Calculated properties

hybrid DFT (HSE06) gives GdO9Ta3 (space group P21/m, monoclinic) a calculated energy gap of 4.88 eV.